formula & space group & case & functional & result \\
\hline
rhombohedral V$_{6}$Mo & R-3 & - & r2SCAN & unscreened plasma energy of free electrons 5.88 eV; least unscreened plasma energy over polarisations 5.82 eV; lowest plasmon 10.72 eV; sunlight absorbed by an opaque piece 35 %; daylight through a 10 nm film 17 %; width of hyperbolic range 0.00 eV \\
orthorhombic Ta$_{3}$RuN & Cmcm & - & r2SCAN & absorption of a small sphere in water (400 to 700 nm) 12 μm²/μm³; absorption of a small sphere in water (700 to 1350 nm) 4.3 μm²/μm³ \\
triclinic C$_{14}$H$_{19}$IN$_{2}$ & P-1 & - & r²SCAN+rVV10 & electrons per atom (filled shells, I 5p) 5.7; band centre from the valence band top (filled shells, I 5p) -0.12 eV \\
tetragonal Rb$_{5}$AuBr$_{4}$ & I4/mmm & - & r²SCAN+rVV10 & nearest neighbours (Rb–Au) 3.42 Å; nearest neighbours (Rb–Br) 3.42 Å \\
monoclinic NaSbSe$_{2}$ & C2/c & - & r²SCAN+rVV10 & quadrupole coupling size (Sb) 229 MHz; highest NQR line (Sb) 62.0 MHz; field gradient Vzz (Se) 26.4 ×10²¹ V/m²; field gradient's asymmetry (Se) 0.92 \\
tetragonal ZrZnGe & P4/nmm & - & r2SCAN & mean Bader charge (Zr) 1.32 e; mean Bader charge (Zn) -0.01 e; mean Bader charge (Ge) -1.31 e \\
triclinic TlHg$_{2}$PdBr$_{8}$ & P-1 & - & r²SCAN+rVV10 & electron mass (at 3° from c) 1.2 m_e; electron mass (at 12° from [110]) 7.8 m_e; electron mass (at 20° from [1−10]) 19 m_e \\
SnVSbO6 & P42nm & - & r²SCAN+U & electrons per atom (filled shells, Sb 5s) 0.7; band centre from the valence band top (filled shells, Sb 5s) -9.72 eV; electrons per atom (filled shells, Sb 5p) 1.1; band centre from the valence band top (filled shells, Sb 5p) -6.32 eV; electrons per atom (filled shells, O 2p) 5.0; band centre from the valence band top (filled shells, O 2p) -4.19 eV \\
MgFeBr4 & C2/m & - & r²SCAN+U+rVV10 & nearest neighbours (Fe–Br) 2.64 Å; nearest neighbours (Mg–Br) 2.66 Å \\
orthorhombic BaCu$_{2}$(PO$_{4}$)$_{2}$·H$_{2}$O & P2$_{1}$2$_{1}$2$_{1}$ & - & r2SCAN & energy of formation -1.98 eV/atom \\
YScGeO5 & C2/c & - & r2SCAN & nearest neighbours (Ge–O) 1.75 Å; nearest neighbours (Sc–O) 1.99 Å; nearest neighbours (Y–O) 2.11 Å \\
hexagonal Y$_{2}$Rh$_{9}$B$_{6}$ & P6/mmm & - & r2SCAN & absorption of a small sphere in water (400 to 700 nm) 16 μm²/μm³; absorption of a small sphere in water (700 to 1350 nm) 5.7 μm²/μm³ \\
tetragonal YIrAs & I4$_{1}$md & recoil-free γ-ray resonance absorption by iridium-193 & r2SCAN & isomer shift against Ir metal (Ir) 0.32 mm/s \\
rhombohedral Cs$_{3}$Na$_{3}$MnCl$_{8}$ & R-3m & - & r²SCAN+U+rVV10 & hole mass (in the ab plane) 8.7 m_e \\
WPd2Au & R-3m & - & r2SCAN & volume 15.7 Å³/atom \\
monoclinic C$_{13}$H$_{17}$BrO$_{3}$ & P2$_{1}$ & - & r²SCAN+rVV10 & mean electron mass 13.00 m_e \\
triclinic FeIn$_{2}$TiO$_{6}$ & P1 & - & r²SCAN+U & shear modulus 59.1 GPa; Young's modulus 159 GPa; Poisson ratio 0.34; density 6.12 g/cm³; hydrostatic bulk modulus 166 GPa; universal anisotropy index 0.35 \\
monoclinic CsYSnTe$_{3}$ & P2$_{1}$/m & - & r²SCAN+rVV10 & hole mass (along b) 0.74 m_e; hole mass (at 2° from [101]) 0.87 m_e; hole mass (at 11° from [10−1]) 21 m_e \\
hexagonal Pr$_{2}$Co$_{7}$B$_{3}$ & P6/mmm & - & r2SCAN & mean Bader basin volume (Pr) 17.2 Å³; mean Bader basin volume (Co) 12.1 Å³; mean Bader basin volume (B) 8.6 Å³ \\
Ni14CuGa & Amm2 & - & r2SCAN & field gradient Vzz (Cu) 2.81 ×10²¹ V/m²; field gradient's asymmetry (Cu) 0.48; quadrupole coupling size (Cu) 15.0 MHz; highest NQR line (Cu) 7.77 MHz; field gradient Vzz (Ga) 1.58 ×10²¹ V/m²; field gradient's asymmetry (Ga) 0.46 \\
orthorhombic Ba$_{6}$PtAu$_{5}$ & Cmmm & - & r2SCAN & absorption of a small sphere in water (400 to 700 nm) 24 μm²/μm³; absorption of a small sphere in water (700 to 1350 nm) 17 μm²/μm³ \\
K2ReBr4F2 & C2/m & - & r²SCAN+rVV10 & quadrupole coupling size (Re) 1102 MHz; highest NQR line (Re) 331 MHz; field gradient Vzz (Br) 29.8 ×10²¹ V/m²; field gradient's asymmetry (Br) 0.08; quadrupole coupling size (Br) 223 MHz; highest NQR line (Br) 111 MHz \\
hexagonal Ca$_{3}$PtIn$_{5}$ & P-62m & - & r2SCAN & width of hyperbolic range 0.00 eV; mean interband ε2 from 800 to 2500 nm 32 \\
orthorhombic La$_{3}$Co$_{2}$Sn$_{7}$ & Cmmm & - & r2SCAN & permittivity at 633 nm (ε1) 2.7; permittivity at 633 nm (ε2) 22 \\